formula, symmetry, method, H₂ mass uptake (step 1) [%]
orthorhombic La₃RuSn, Pnma, r²SCAN, 0.63
orthorhombic Ti₂SiAs, Cmcm, r²SCAN, 0.51
La5RuSn3, P63/mcm, r²SCAN, 0.26